Simulation summary

Ba3Zr2TaO9 in P-3m1, substitutional Hf on the Zr site, 1 out of 4 / r2SCAN (remark: doubtful) / energy of substitution: -0.2 eV
ordered Mg0.5Cd0.5S0.75Te0.25 in P3m1, substitutional P on the Te site, 1 out of 4 / vdW-DF-cx (remark: doubtful: it includes the strain energy of another functional's geometry) / energy of substitution: 0.8 eV
Hg4Se3S in Cm / MACE-MPA-0 (machine-learned potential) / formation energy from the elements: -0.2 eV atom⁻¹
LaO2 in Immm / HSE06 / cell volume per atom: 16 A^3/atom
ordered ZnSi0.25Ge0.75O3 in R3 / HSE06 / volumetric mass density: 6.321 g/cm³ / mean nearest-neighbour distance: 1.867 Å / a-axis length: 4.968 Å / c-axis lattice parameter: 25.79 Å / average nearest-neighbor distance around Ge (CN = 6): 1.903 Å / average nearest-neighbor distance around Si (CN = 6): 1.816 Å
CsSrCO3F in Amm2, La substituting for Sr, 1 in 4 / HSE06 (remark: doubtful: it includes the strain energy of another functional's geometry) / energy of substitution: 2.0 eV
Nb2W3Mo2 in R-3m, neutral W vacancy (next to 6 Mo and 2 W), simulation box of 28 atoms / r2SCAN+SOC / density of electronic states g(E) within roughly 0.4 eV on either side of the Fermi level: 0.613 states/eV per atom
Y4ScSe4 in I4/m / r2SCAN+SOC / density of electronic states g(E) within roughly 0.4 eV on either side of the Fermi level: 0.633 states/eV per atom
Ca4AuSnN2 (110) in Amm2, 5.7 Å slab / v2-sregTM / E_vac − E_VBM: 2.8 eV
GeCu2O4 in Fddd, substitutional Pd on the Cu site, 1 out of 8 / HISS / theoretical maximum gap around the Fermi energy: 4.016 eV / theoretical HOMO-LUMO gap: 4.016 eV / cell spin magnetic moment: 1 μB / maximum local spin moment: 0.791 μB
Ni3Au2CuSn2 in Pm / TM / density of electronic states g(E) within roughly 0.4 eV on either side of the Fermi level: 0.552 states/eV per atom
WMoSTe3 in P3m1, neutral W vacancy (next to 3 S and 3 Te), 48-atom cell, from the pure elements / HSE06 (remark: doubtful: it includes the strain energy of another functional's geometry) / defect formation enthalpy ΔHf: 3.5 eV
Ta8Sn in I4/mmm, (110) surface, 13.9 Å film / r2SCAN+SOC / density of electronic states g(E) within roughly 0.2 eV on either side of the Fermi level: 1.054 states/eV per atom
Ag5Ge2O6 in P-31m, neutral Ag vacancy (10-fold site), 39-atom cell, from the pure elements / PBEsol / defect formation enthalpy ΔHf: -0.3 eV
YWO4 in Cmmm, (010) surface, 6.9 Å film / HSE06 (remark: doubtful) / vacuum work function: 3.8 eV
BaCu2In in P63/mmc / LDA / lowest optical-branch frequency at the BZ center (negative for an imaginary mode): 37.68 cm⁻¹